DFT results

compound, space group, case, functional, remark, result
BaAg2BiAs, P4/nmm, "barium-site strontium, 1-in-8 replacement", PBEsol, -, substitutional energy 0.3 eV
AgCuF6, R-3, -, r2SCAN, doubtful, conduction-band effective mass 2.14 m_e
La3NiAlS7, P6_3, "sulfur-site arsenic (site 3 of 3), 1-in-28 replacement", r2SCAN, not the ground state, unit-cell parameter a 10.12 Å; c-axis lattice parameter 6.188 Å; mean distance between the dopant and the closest atom 2.475 Å; ΔV_atom/V_atom -0.006 %
(010)-oriented InGaAlP3 surface, Cc, 11.9 Å thick layer, HSE06, -, mean nearest-neighbor separation 2.378 Å; height difference between the highest and lowest nuclei in the film 10.30 Å; minimum interatomic distance 2.309 Å
ordered W0.5Mo0.5S1.5Te0.5, R3m, "tellurium-site iodine, 1-in-4 replacement", PBEsol+DMFT, -, largest persistent d-electron local moment in the paramagnet 0.127 μ_B; maximum equal-time d-shell moment 1.769 μ_B
InGa6N7, R3, "neutral nitrogen self-interstitial, 28-atom supercell", mBJ, doubtful, calculated widest band gap in the vicinity of the Fermi level 1.058 eV
Y6MoO12, R-3, -, HSE06, -, calculated widest band gap in the vicinity of the Fermi level 3.845 eV; calculated HOMO-LUMO gap 3.845 eV
ordered Ga0.125Al0.875P, P-42m, "aluminum-site silicon (site 2 of 4), 1-in-14 replacement", LDA, doubtful: it includes the strain energy of another functional's geometry, substitutional energy 1.5 eV
Ta2W3Mo3, Pmm2, -, r²SCAN+D3(BJ)-ATM, -, electronic density of states near the Fermi level (within about 0.4 eV) 0.442 states/eV per atom
Ti2MoCo, Fm-3m, "V substituting for Ti, 1 in 16", r2SCAN, -, substitutional energy 0.0 eV
perovskite YGaO3, -, -, r2SCAN, -, conduction-band effective mass 0.47 m_e
NaBi2TaO6, R3, "tantalum-site zirconium, 1-in-4 replacement", r2SCAN, -, unit-cell parameter a 5.829 Å; c-axis lattice parameter 14.78 Å; mean dopant-site bond length (CN = 6) 2.116 Å; ΔV_atom/V_atom 1.269 %
(10-10)-oriented hexagonal Ni3In surface, -, 13.7 Å thick layer, BEEF-vdW, -, net magnetic moment μ 0.1 μB per atom
(110)-oriented Mg3TaPd4 surface, P4/mmm, 8.3 Å thick layer, r2SCAN, -, vacuum work function 4.1 eV
Ca2Cu4GaSi3, P-4m2, "neutral vacancy on the silicon sublattice (4-fold site), 30-atom cell, μi = μi(pure element)", r²SCAN+SOC, doubtful: it includes the strain energy of another functional's geometry, formation enthalpy 1.5 eV
CoRu3Ni4Si4, Pm, -, PBEsol, -, longitudinal wave velocity of the polycrystalline aggregate 6.643 km/s; vt (polycrystal) 3.305 km/s; Debye temperature from elastic constants 489.2 K
Ga2AlBAs4, P-42m, "neutral As vacancy, 64-atom cell, from the pure elements", PBEsol+D3, doubtful: it includes the strain energy of another functional's geometry, formation enthalpy 2.6 eV
(110)-oriented Pd2AuCu3 surface, P4/mmm, 4.3 Å thick layer, SOGGA, -, electronic density of states near the Fermi level (within about 0.2 eV) 0.484 states/eV per atom
MgY4Te5, I4/m, -, HISS, -, calculated band gap 0.0 eV
MgSb2F8, C2/m, "sheet, 2 ML", r²SCAN+D3(BJ), -, conduction-band effective mass 1.90 m_e
Co5Ge3, P63/mcm, "(10-11) surface, 9.3 Å film", PBEsol, -, electronic density of states near the Fermi level (within about 0.2 eV) 1.066 states/eV per atom; spin polarisation in the vicinity of the Fermi level -49.58 %; maximum atom-resolved spin moment 1.376 μ_B
(100)-oriented ordered Ga0.4Al0.6P surface, C2, 4.3 Å thick layer, PBEsol+D3(BJ), -, ionisation energy 5.4 eV
K2SnBr4, C2/m, -, PBEsol, without LO-TO splitting, highest-frequency Γ mode without LO–TO splitting 136 cm^-1
Ga4Fe4N, I4/mmm, -, SevenNet-0 (machine-learned potential), doubtful: the cell and its end members may not have kept one structure, mixing enthalpy with respect to I4/mmm Fe8N and I4/mmm Ga8N -7.543 meV atom⁻¹
SrCa2In2As4, C2/m, -, r2SCAN, -, cell volume per atom 29 Å³/atom
Mg15Bi, P-6m2, "neutral vacancy on the magnesium sublattice (site 4 of 5), 32-atom supercell", r2SCAN, -, electronic density of states near the Fermi level (within about 0.4 eV) 0.409 states/eV per atom
(010)-oriented AgGaO2 surface, Pna2_1, 14.2 Å thick layer, EV93, -, electron affinity χ 4.6 eV
Pt4Co, I4/m, -, TASK, -, calculated band gap 0.0 eV
Ru7Rh2Ni, P3m1, "ruthenium-site cobalt (site 5 of 7), 14.3% Co doping", PBEsol+SOC, -, electronic density of states near the Fermi level (within about 0.4 eV) 1.100 states/eV per atom; net magnetic moment of the simulation cell (spin only) 1.876 μ_B; maximum atom-resolved spin moment 1.432 μ_B; largest orbital moment magnitude on any atom 0.078 μ_B
(100)-oriented NbPtPd4 surface, Cmmm, 5.9 Å thick layer, HSE06, -, electronic density of states near the Fermi level (within about 0.2 eV) 0.497 states/eV per atom
Ga6P5As, P31m, -, PET-MAD-S 1.6+D3(BJ) (machine-learned potential), -, E_f -0.5 eV atom⁻¹
(111)-oriented Mg6Ga2N surface, Fm-3m, 9.9 Å thick layer, r2SCAN, -, calculated band gap 0.0 eV